Simulation summary

triclinic CuWF8 (P-1, #2) was studied in r2SCAN+rVV10, where its largest site-resolved magnetic moment equals 0.72 μ_B, its saturation magnetisation μ_0M_s equals 0.00 T and its min(E_non-FM) − EFM equals -51 meV per magnetic atom.
Within DFT (r2SCAN), tetragonal BaPtTe2 (P4/mbm, #127) is found to have a computed smallest direct gap of 1.35 eV.
Within an optimally tuned hybrid (PBE-based, with a spin-orbit correction), orthorhombic ZrSnS3 (Pnma, #62) is found to have a computed difference between the minimum direct gap and the fundamental gap with the optimally tuned hybrid functional of 0.00 eV.
Within DFT (r2SCAN), orthorhombic ReIrAl4 (Cmmm, #65) is found to have a G of 144.9 GPa and an E of 349 GPa.
tetragonal Zn2NiO4 (P4122, #91) was studied in r2SCAN+U, where its magnetic moment per atom equals 0.00 μ_B/atom.
tetragonal Co2PdPtGe2 (P4mm, #99) was studied in DFT (r2SCAN), where its largest site-resolved magnetic moment equals 1.20 μ_B, its saturation magnetisation μ_0M_s equals 0.00 T, its magnitude of the spin polarization at the Fermi level equals 0.00 % and its min(E_non-FM) − EFM equals -15 meV per magnetic atom.
A (0 1 0) slab of orthorhombic LiCdBi (Pnma, #62) was studied in r2SCAN+D4, where its surface energy per unit area equals 0.45 J/m².
Ga3Te2 (P-3m1) was studied in r2SCAN+rVV10, where its formation energy from the elements equals -0.31 eV/atom.
monoclinic NiCoSnO5 (P21/c, #14) was studied in r2SCAN+U+rVV10, where its mean atomic volume equals 9.9 Å³ per atom.
Within r2SCAN+U, tetragonal Sr3FeSbO7 (I4mm, #107) is found to have a density of 5.58 g/cm3 and a formation energy with respect to competing phases of 36 meV atom⁻¹.
Within DFT (r2SCAN), orthorhombic MnIrB (Amm2, #38) is found to have a largest site-resolved magnetic moment of 3.61 μ_B, a magnitude of the spin polarization at the Fermi level of 4 % and a min(E_non-FM) − EFM of -136 meV per magnetic atom.
cubic Co3Ni (Pm-3m, #221) was studied in PBEsol+DMFT at 600 K with a fixed double counting, where its magnetic-ion character at the poorer band edge in DMFT, set to 0 if gapless or if a wide band determines the gap equals 0.00 %.
hexagonal BaY2MnHPO2F2 (P63mc, #186) was studied in DFT (r2SCAN), where its largest site-resolved magnetic moment equals 3.31 μ_B, its saturation magnetisation μ_0M_s equals 0.00 T and its min(E_non-FM) − EFM equals -225.6 meV per magnetic atom.
Within r2SCAN+rVV10, orthorhombic HfO(C2O4) (Pnma, #62) is found to have a mean atomic volume of 9.9 Å³ per atom.
Within DFT (r2SCAN), Re3Si (R-3c) is found to have a magnetic moment per atom of 0.00 μ_B/atom.
Within r2SCAN+rVV10, trigonal Sb2Po2Te (P-3m1, #164) is found to have a formation energy from the elements of -0.08 eV/atom.
Within DFT (PBEsol), cubic Ti5Cu8Ga3 (Pm-3m, #221) is found to have a formation energy from the elements of -0.19 eV/atom.
CoRh2O4 (Fd-3m) (start: r²SCAN) was studied in G0W0@r2SCAN, where its Eg (G0W0/r2SCAN) equals 1.87 eV, its minimum direct quasiparticle gap within a single spin channel (G_0W_0, r²SCAN starting point) equals 1.90 eV, its splitting between majority- and minority-spin conduction band minima in r²SCAN-based G0W0 equals 0.00 eV and its quasiparticle spin splitting of the VB edge in r²SCAN-based G_0W_0 equals 0.00 eV.
Measurements on MnS2 (hauerite, Pa-3) find a density of 3.5 g/cm³ (specific gravity of natural mineral). Within r2SCAN+rVV10, cubic manganese disulphide (Fd-3m, #227) is found to have a density of 3.63 g/cm3, a formation energy with respect to competing phases of 6 meV atom⁻¹, a crystal binding energy relative to isolated atoms of 4.00 eV/atom and a density of states at the Fermi level of 0.04 per eV per atom.
Within DFT (r2SCAN), orthorhombic MoZn5 (Cmmm, #65) is found to have a G of 68 GPa and an E of 173 GPa.
Within r2SCAN+rVV10, triclinic Sb4As2Te3 (P-1, #2) is found to have a formation energy from the elements of -0.06 eV/atom.
Within r2SCAN+rVV10, monoclinic Sn2SiTe6 (P21/c, #14) is found to have a formation energy from the elements of -0.13 eV/atom.
A (0 0 1) slab of tetragonal KCoAs (P4/nmm, #129) (no spin) was studied in r2SCAN+rVV10, where its E_vac − EF equals 2.60 eV.
A (0001) slab of hexagonal LiBeP (P63/mmc, #194) was studied in DFT (r2SCAN), where its ionization potential (IP) equals 3.34 eV.
Within a learned potential, on a structure that the potential relaxed and DFT didn't, Ta2Ni4Ir3Se (I4/mmm) is found to have a MLIP-relaxed volume (no DFT relaxation) of 14.49 Å³ per atom, an E_f (MLIP energy and geometry, not DFT-relaxed) of -0.402 eV/atom and a machine-learned force field energy above the hull of competing phases (MLFF-optimised geometry, not optimised by DFT) of 110 meV atom⁻¹.
Within DFT (r2SCAN), orthorhombic Ba2Sm2Mn4O11 (Ibam, #72) (remark: 4f moments left out) is found to have a magnetic moment per atom of 0.00 μ_B/atom.
Within DFT (r2SCAN), cubic lanthanum mononitride (Pm-3m, #221) is found to have a magnetic moment per atom of 0.00 μ_B/atom.
Within DFT (r2SCAN), HfZr2N4 (Pnma) is found to have a formation energy from the elements of -1.84 eV/atom.
monoclinic CsFeO2 (P21, #4) was studied in r2SCAN+U, by a search for non-collinear orders, where its net moment μ_net with unconstrained spin directions equals 0.00 μB per formula unit.
Mg2MnVO4 (I-4m2) was studied in r2SCAN+U, where its G equals 107 GPa and its E equals 264 GPa.
Within r2SCAN+rVV10, trigonal FeHfNS2 (P3m1, #156) is found to have a magnetic moment per atom of 0.25 μ_B/atom.
Within r2SCAN+rVV10, triclinic NbSbSe4 (P-1, #2) is found to have a computed smallest direct gap of 0.60 eV.